At the GGA-PBE level, Al$_{12}$W (Im-3, No. 204) shows a N(E) within ~0.4 eV of E$_F$ of 0.324 states/eV per atom.

According to PET-OMAD-S (machine-learned potential), the (001) facet of osbornite (TiN) (4.2 Å slab) has an E$_{surf}$ of 1.42 J m⁻².

According to GGA-PBE, AlGaO$_3$ (R-3, No. 148) has a cell length a of 4.932 Å, a lattice parameter c of 13.41 Å, a crystallographic density D$_x$ of 5.104 g/cm³, an average nearest-neighbor distance ⟨d$_{NN}$⟩ of 1.899 Å and an average nearest-neighbor distance around Al (CN = 6) of 1.933 Å.

According to r²SCAN, ordered NaAgSe₀.₂₅S₀.₂₅Te₀.₅ (I4mm, no. 107) (remark: doubtful: it includes the strain energy of another functional's geometry) has a formation energy of -0.68 eV/atom.

Measurements on InN (P63mc) find an electron affinity of 5.8 eV. At the r²SCAN level, the (001) facet of rocksalt InN (18.6 Å slab) shows an electron affinity of 4.28 eV.

At the PBE+D3 level, a sheet of In2SeS (P-3m1) (2 layers) shows an electron affinity of 4.64 eV.

At the PET-OMAD-S (machine-learned potential) level, the (110) facet of MoGeSi (I4mm, No. 107) (6.9 Å slab) shows an E$_{surf}$ of 1.91 J m⁻².

In the lab, SiO2 (phase not stated) shows a mean surface energy of 0.287 J/m². At the SevenNet-l3i5 (machine-learned potential) level, the (001) facet of stishovite (SiO$_2$) (P4$_2$/mnm, No. 136) (5.4 Å slab) shows an E$_{surf}$ of 0.71 J m⁻².

At the SevenNet-0 (machine-learned potential) level, the (100) facet of Fe$_5$Mn (C2/m, No. 12) (3.4 Å slab) shows an E$_{surf}$ of 2.23 J m⁻².

According to PBE+D3(BJ), a two-dimensional (2D) nanosheet of SnTiS$_2$Se$_2$ (Pm, No. 6) (4-layer-thick film) has an average nearest-neighbor distance ⟨d$_{NN}$⟩ of 2.505 Å, a thickness between the outermost atoms of 20.76 Å and an average interlayer distance d of 5.913 Å.

According to PET-OMat-S (machine-learned potential), PdCoAs (Pnma, No. 62) has a mean atomic volume of 13.8 Å³/atom.

According to SevenNet-l3i5+D3(BJ) (machine-learned potential), a two-dimensional (2D) nanosheet of ZnSnSe$_2$ (R3m, No. 160) (1 ML) has a formation energy of -0.30 eV/atom.

At the r²SCAN level, Tl$_2$As$_2$TiS$_6$ (P-3, No. 147) (remark: doubtful: it includes the strain energy of another functional's geometry) shows a formation energy of -0.65 eV/atom.

At the DFT-LDA level, the (11-20) facet of NbTaN$_2$ (P-6m2, No. 187) (7.3 Å slab) shows a N(E) within ~0.2 eV of E$_F$ of 0.511 states/eV per atom.

According to optB88-vdW, the point defect As$_{\mathrm{Se}}$ in TaSe$_2$ (P6$_3$/mmc, No. 194) (1/16 substitution) (remark: doubtful: it includes the strain energy of another functional's geometry) has a ΔE$_{sub}$ of 1.68 eV.

At the MS2 level, the (010) surface of In2GaAlAs4 (Cm) (8.4 Å film) shows a calculated E$_g$ of 1.34 eV.